{"compound": "amorphous InGaZnO4", "system": "Ga atom (bonded to 4 O; 2.41 Å from the defect) at an O vacancy holding one H (charge -1; as H on metal; the missing O was bonded to 1 In, 1 Ga and 1 Zn; nearest metals Ga at 1.7 Å, Zn at 1.7 Å, In at 2.4 Å, Ga at 2.6 Å and In at 2.9 Å)", "method": "DFT (r2SCAN)", "remark": "such values missed their lab check; a learned potential made the glass; it may ionize in a larger cell; metals trap two of the electrons, and in HSE06 such forms are almost never as stable as charge +1", "⁷¹Ga QCC (C_Q) [MHz]": 18.3, "electric-field-gradient (EFG) asymmetry η": 0.82}
{"compound": "amorphous indium gallium zinc oxide with an atomic ratio of In:Ga:Zn = 1:2:1", "system": "O atom (bonded to 2 In and 2 Ga; 3.52 Å from the defect) at an O vacancy holding one H (charge -1; as H on metal; the missing O was bonded to 2 In, 1 Ga and 1 Zn; nearest metals Zn at 1.9 Å, In at 2.3 Å, In at 2.3 Å, Ga at 2.5 Å and In at 3.4 Å)", "method": "DFT (r2SCAN)", "remark": "not checked against measurements; a learned potential made the glass; it may ionize in a larger cell; metals trap two of the electrons, and in HSE06 such forms are almost never as stable as charge +1; without the cell's charged background, about 0.2 eV higher per unit of positive charge; with the core hole its sign may differ", "initial-state ΔBE(O 1s) vs. the O mean in the defect-free film [eV]": 0.01, "O 1s binding energy shift without final-state effects, relative to the same atom in the absence of the defect [eV]": -0.11}
{"compound": "rhombohedral barium titanate", "system": "Mn on the Ba site, with the pure elements as reservoirs", "method": "rev-vdW-DF2 with HSE06 band edges", "remark": "not checked against measurements", "energy of defect formation with the Fermi level at the gap centre [eV]": 4.33, "stable charge state q at midgap EF [e]": 1}
{"compound": "copper (Cu)", "space_group": "Fm-3m", "system": "substitutional Mg-P pair (both on Cu sites), 108-site supercell", "method": "DFT (r2SCAN)", "remark": "not checked against measurements; only an order of magnitude, with no vibrational entropy", "log₁₀ K_pair at 100 °C (dilute-limit equilibrium ratio of pair concentration to the product of isolated-solute concentrations, all per host atom)": 2.0, "log₁₀ K_pair at 400 °C (dilute-limit equilibrium ratio of pair concentration to the product of isolated-solute concentrations, all per host atom)": 1.8}